{"formula": "junction between GaSb and ZnTe grown on GaSb(110)", "lab value": "the interface of GaSb with ZnTe: valence band offset 0.34 eV (GaSb's edge is the higher, (110) face, crystalline ZnTe on GaSb(110), photoemission)", "xc": "HSE06 + SOC", "hole barrier from the first layer into the second [eV]": 0.782, "calculated first layer's gap [eV]": 0.593, "calculated second layer's gap [eV]": 1.953}
{"formula": "junction between CaSnO3 and KNbO3 grown on CaSnO3(001)", "xc": "a dielectric-dependent hybrid + SOC", "hole barrier from the first layer into the second [eV]": -0.772, "calculated first layer's gap [eV]": 4.986, "calculated second layer's gap [eV]": 2.936}
{"formula": "junction between AlAs0.9375Sb0.0625 and Ge grown on GaAs(110)", "xc": "HSE06 + SOC", "hole barrier from the first layer into the second [eV]": -1.081, "calculated first layer's gap [eV]": 1.765, "calculated second layer's gap [eV]": 0.711}
{"formula": "junction between ZnS0.125Se0.875 and GaAs grown on GaAs(110)", "xc": "HSE06 + SOC", "hole barrier from the first layer into the second [eV]": -0.988, "calculated first layer's gap [eV]": 2.336, "calculated second layer's gap [eV]": 1.304}